Computed values

Calculations on aniline adsorbed on chlorinated monoclinic HfO₂(-111) surface with 2.3 terminal and 6.9 bridging Cl atoms per nm² (A = 1.31 nm², P = 10 Pa) with transition-state theory on rev-vdW-DF2//r2SCAN+rVV10 (remark: not checked against measurements; includes the strain of a crowded layer) yield a log10 of the equilibrium fractional coverage by the intact molecule, ignoring reactions (250 °C) of -8.1.
Calculations on the reaction Ru(EtCp)2 → C14H17Ru* + H* (by C-H scission, on the surface's metal atoms; Ru(EtCp)2 = bis(ethylcyclopentadienyl)ruthenium) at a full inhibitor layer of (dimethylamino)trimethylsilane (bound by SiMe3(NMe2) → SiC3H9* + C2H6N*; 1.2 per nm²), less one molecule per cell, on O-precovered W(110) (θ = 0.5 ML, threefold hollows, 2×1 structure) (A = 1.70 nm² per cell) with rev-vdW-DF2//r2SCAN+rVV10 (remark: not checked against measurements) yield a transition-state energy (relative to the separated reactants) of -0.21 eV, an activation barrier (from the adsorbed state) of 0.80 eV, a shift of the transition-state energy by the inhibitor (inhibited less uninhibited surface, each at its best site) of 0.05 eV and a reaction energy (from the separated reactants to the adsorbed products) of -0.82 eV.
With r2SCAN+rVV10, we obtain for (cyclopentadienyl)tris(dimethylamido)hafnium adsorbed on clean c-TaN(100), distorted (A = 1.54 nm² per cell) (remark: not checked against measurements; a structure isn't fully relaxed; includes a rearrangement of the surface; the ideal slab's distortion is peculiar to this cell) a molecular adsorption energy (negative if bound) of -3.82 eV.
Calculations on tris(tert-butoxy)(hydroxy)silane adsorbed on a full inhibitor layer of (dimethylamino)trimethylsilane (bound by SiMe3(NMe2) → SiC5H14N* + ½ H2; 2.0 per nm²) on pristine Mo(110) (A = 1.54 nm² per cell) with rev-vdW-DF2//r2SCAN+rVV10 (remark: not checked against measurements) yield a molecular adsorption energy (negative if bound) of -0.65 eV.
With rev-vdW-DF2//r2SCAN+rVV10, we obtain for the reaction MoCl5 → MoCl4* + Cl* at a full inhibitor layer of diethyl disulfide (bound by Et2S2 → 2 C2H5S*; 2.8 per nm²) on clean TiN(100) surface (A = 1.78 nm² per cell) (remark: not checked against measurements; the top may be a constrained point on the way into the layer) a transition-state energy (relative to the separated reactants) of -0.53 eV and a shift of the transition-state energy by the inhibitor (inhibited less uninhibited surface, each at its best site) of 4.30 eV.
With HSE06-D3(BJ)//r2SCAN+rVV10, we obtain for the reaction [C8H11O2Si]* + Mo(CO)6 → [C8H11O2Si]Mo(CO)5* + CO at a full inhibitor layer of trimethoxy(phenyl)silane (bound by SiPh(OMe)3 + H* → SiC8H11O2* + CH4O; 1.8 per nm²) on OH-terminated amorphous Al₂O₃ (7.2 OH nm⁻²) (A = 1.11 nm² per cell) (remark: not checked against measurements; one patch of a glass that a learned potential made; the slab has a lower form) a transition-state energy (relative to the separated reactants) of 0.78 eV, an activation barrier (from the adsorbed state) of 1.40 eV, a reaction energy (from the separated reactants to the adsorbed products) of 0.25 eV and a reaction energy (from the separated reactants to the separated products) of 0.38 eV.
Calculations on bis(cyclopentadienyl)cobalt adsorbed on a full inhibitor layer of aniline (bound by aniline → C6H6N* + ½ H2; 1.9 per nm²) on pristine Ru(0001) (A = 1.57 nm², P = 10 Pa) with transition-state theory on rev-vdW-DF2//r2SCAN+rVV10 (remark: not checked against measurements; with estimated vibrations) yield a log10 of the equilibrium fractional coverage by the intact molecule, ignoring reactions (250 °C) of -4.1.
Calculations on the reaction Ru(acac)2(CO)2 → Ru(acac)2(CO)* + CO (Ru(acac)2(CO)2 = bis(acetylacetonato)dicarbonylruthenium) at a full inhibitor layer of acetic acid (bound by AcOH + OH* → C2H3O2* + H2O; 0.7 per nm²) on model SiOCH: methylated a-SiO₂, 2.8 Si-CH₃ nm⁻², 1.4 OH nm⁻² (A = 1.45 nm², P = 10 Pa) with transition-state theory on HSE06-D3(BJ)//r2SCAN+rVV10 (remark: not checked against measurements; crowded by its periodic images; one patch of a glass that a learned potential made; the slab may have a lower form; with estimated vibrations) yield a log10 of the rate constant of the reaction from the adsorbed state in s⁻¹ (250 °C) of -7.2.
Calculations on the reaction O-H* + Hf(NMe2)4 → O-Hf(NMe2)3* + HNMe2 (Hf(NMe2)4 = tetrakis(dimethylamido)hafnium) at a full inhibitor layer of 3-hexyne (bound by hexyne → C6H10*; 0.6 per nm²) on amorphous RuO₂ film on Ru(0001) bearing 3.8 OH/nm² (model of the native oxide on Ru) (A = 1.57 nm² per cell) with optB88-vdW//r2SCAN+rVV10 (remark: not checked against measurements; an unconfirmed saddle; its electronic state is in doubt; one patch of a glass that a learned potential made) yield a transition-state energy (relative to the separated reactants) of -2.43 eV, an activation barrier (from the adsorbed state) of 0.60 eV and a shift of the transition-state energy by the inhibitor (inhibited less uninhibited surface, each at its best site) of 0.79 eV.
With transition-state theory on rev-vdW-DF2//r2SCAN+rVV10, we obtain for the reaction Ru(tmm)(CO)3 → Ru(tmm)(CO)2* + CO (Ru(tmm)(CO)3 = tricarbonyl(trimethylenemethane)ruthenium) at a full inhibitor layer of (dimethylamino)trimethylsilane (bound by SiMe3(NMe2) + H* → SiC3H9* + C2H7N; 3.4 per nm²), less one molecule per cell, on dimerized Si(100)-(2×1) slab bearing one OH per dimer along one side of the row and one H per dimer along the other (A = 1.18 nm², P = 10 Pa) (remark: not checked against measurements; from a constrained structure, not a true saddle; with estimated vibrations) a log10 of the net rate per site in s⁻¹, ignoring competing reactions (150 °C) of -17.4, a log10 of the net rate per site in s⁻¹, ignoring competing reactions (250 °C) of -14.2 and a log10 of the net rate per site in s⁻¹, ignoring competing reactions (350 °C) of -11.9.
Calculations on the reaction C5H13O3Si* + H2O → C5H14O3Si + OH* at a full inhibitor layer of trimethoxy(propyl)silane (bound by Si(nPr)(OMe)3 + H* → SiC5H13O2* + CH4O; 2.0 per nm²) on amorphous WO3 with 4.1 OH per nm² (a model of tungsten's native oxide) (1.46 nm² cell, gas at 10 Pa) with transition-state theory on HSE06-D3(BJ)//r2SCAN+rVV10 (remark: r2SCAN+rVV10 missed its lab check on layers' densities and losses; a higher saddle may lie on the way; one patch of a glass that a learned potential made; with estimated vibrations) yield a log10 of the rate constant of the reaction from the adsorbed state in s⁻¹ (250 °C) of -3.6.
Calculations on bis(N,N'-diisopropylacetamidinato)cobalt adsorbed on amorphous Si3N4 with 4.3 NH2 and 4.3 NH per nm² (2.33 nm² cell) with r2SCAN+rVV10 (remark: not checked against measurements; one patch of a glass that a learned potential made; the slab has a lower form) yield a molecular adsorption energy (negative if bound) of -1.25 eV.
Calculations on the reaction O-H* + Ru(EtCp)2 → O-Ru(EtCp)* + EtCpH (Ru(EtCp)2 = bis(ethylcyclopentadienyl)ruthenium) on Si₀.₅Ge₀.₅(100) carrying OH on the Si and H on the Ge of each dimer, alternately on either side of the row (A = 1.22 nm² per cell) with rev-vdW-DF2//r2SCAN+rVV10 (remark: r2SCAN+rVV10 missed its lab check on barriers; one random arrangement of the alloy) yield an activation barrier (from the adsorbed state) of 1.95 eV and a transition-state energy (relative to the separated reactants) of 1.05 eV.
With transition-state theory on optB88-vdW//r2SCAN+rVV10 (no better than guessing on published processes), we obtain for the initial uptake of (2,4-dimethylpentadienyl)(ethylcyclopentadienyl)ruthenium with no inhibitor on bare cubic TaN(100), distorted versus amorphous SiO2 with 4.1 OH per nm² (10 Pa precursor partial pressure) (remark: r2SCAN+rVV10 missed its lab check on sticking probabilities; first steps on ideal surfaces, not a film's selectivity; one patch of a glass that a learned potential made; the limits are for a further step that takes 1 s or no time; the slab has a lower form; this approach missed its lab check on selectivity; uptake on SiO2 is rough; uptake on TaN(100) may be too high) a lower limit of log10 of the uptake rate on TaN(100) over that on SiO2 (150 °C) of 0.0 and a upper limit of log10 of the uptake rate on TaN(100) over that on SiO2 (150 °C) of 4.3.
Calculations on the reaction [CH3O3S]* + Hf(NMe2)4 → NMe2* + [CH3O3S]Hf(NMe2)3* (Hf(NMe2)4 = tetrakis(dimethylamido)hafnium) at a full inhibitor layer of methanesulfonic acid (bound by MeSO3H → CH3SO3* + ½ H2; 5.4 per nm²) on pristine Cu(111) (A = 1.48 nm², P = 10 Pa) with transition-state theory on r2SCAN+rVV10 (remark: not checked against measurements; a lower path may exist; an inhibitor lifts off the surface, over an unknown barrier; from a constrained structure, not a true saddle; includes a rearrangement of the surface; other bonds change too; the reference layer relaxed to a lower form; the top may be a constrained point on the way into the layer; with estimated vibrations) yield a log10 of the prefactor of the reaction from the adsorbed state in s⁻¹ (250 °C) of 9.9 and a log10 of the rate constant of the reaction from the adsorbed state in s⁻¹ (250 °C) of 1.3.
With transition-state theory on optB88-vdW//r2SCAN+rVV10, we obtain for the reaction Ru(tmm)(CO)3 → Ru(tmm)(CO)2* + CO (Ru(tmm)(CO)3 = tricarbonyl(trimethylenemethane)ruthenium) at a full inhibitor layer of (dimethylamino)trimethylsilane (bound by SiMe3(NMe2) + H* → SiC3H9* + C2H7N; 2.3 per nm²), less one molecule per cell, on hydroxylated rutile SnO₂(110), with 4.7 terminal OH and 4.7 bridging OH per nm² (A = 1.29 nm², P = 10 Pa) (remark: not checked against measurements; an unconfirmed saddle; sensitive to the slab's thickness; with estimated vibrations) a log10 of the net rate per site in s⁻¹, ignoring competing reactions (150 °C) of -9.6, a log10 of the net rate per site in s⁻¹, ignoring competing reactions (250 °C) of -7.8 and a log10 of the net rate per site in s⁻¹, ignoring competing reactions (350 °C) of -6.5.
Calculations on H2 adsorbed on amorphous MoO3 with 4.1 OH per nm² (a model of molybdenum's native oxide), carrying the product of O-H* + MoO2(acac)2 → O-MoO2(acac)* + Hacac (A = 1.46 nm² per cell) with transition-state theory on optB88-vdW//r2SCAN+rVV10 (remark: not checked against measurements; one patch of a glass that a learned potential made; the precursor's own reaction is doubtful) yield a Arrhenius activation energy of molecular desorption (250 °C) of 0.03 eV, a log10 of the rate constant of molecular desorption in s⁻¹ (150 °C) of 11.9, a log10 of the rate constant of molecular desorption in s⁻¹ (250 °C) of 12.0, a log10 of the rate constant of molecular desorption in s⁻¹ (350 °C) of 12.0 and a log10 of the rate constant of molecular desorption in s⁻¹ (450 °C) of 12.0.
With transition-state theory on optB88-vdW//r2SCAN+rVV10, we obtain for the reaction MoO2Cl2 → MoOCl2* + O* at a full inhibitor layer of butylphosphonic acid (bound by BuPO3H2 → PC4H10O3* + ½ H2; 5.4 per nm²) on pristine Co(0001) (A = 1.47 nm², P = 10 Pa) (remark: not checked against measurements; a higher saddle may lie on the way; an unconfirmed saddle; the inhibitors move aside, over an unknown barrier; the top may be a constrained point on the way into the layer; with estimated vibrations) a Arrhenius activation energy of the reaction from the adsorbed state (400 °C) of 4.48 eV, a log10 of the rate constant of the reaction from the adsorbed state in s⁻¹ (400 °C) of -21.1, a log10 of the reverse rate constant in s⁻¹ (400 °C) of -3.8 and a log10 of the forward rate per site in s⁻¹, ignoring the reverse reaction (400 °C) of -30.7.
Calculations on tricarbonyl(2,3-dimethylbutadiene)ruthenium adsorbed on amorphous Si₂N₂O with surface coverages of 1.7 nm⁻² for NH₂, 3.4 nm⁻² for OH and 3.4 nm⁻² for NH (A = 1.18 nm² per cell) with rev-vdW-DF2//r2SCAN+rVV10 (remark: not checked against measurements; one patch of a glass that a learned potential made; the slab has a lower form) yield a molecular adsorption energy (negative if bound) of -0.69 eV.
Calculations on the reaction O-[C3H9Si]* + Hf(NMe2)4 → O-Hf(NMe2)3* + [C3H9Si]NMe2 (Hf(NMe2)4 = tetrakis(dimethylamido)hafnium) at a full inhibitor layer of (dimethylamino)trimethylsilane (bound by SiMe3(NMe2) + H* → SiC3H9* + C2H7N; 2.8 per nm²) on wurtzite CoO(0001) with 5.7 bridging OH per nm² (a model of cobalt's native oxide) (1.40 nm² cell) with r2SCAN+rVV10 (remark: not checked against measurements; other bonds change too) yield a reaction energy (from the separated reactants to the separated products) of 0.08 eV.